Simulation summary

PtPd2Tl intermetallic (C2/m, #12) was studied in MACE-MPA-0 (machine-learned potential), where its highest Γ-point phonon frequency of the simulation cell equals 157.5 cm⁻¹.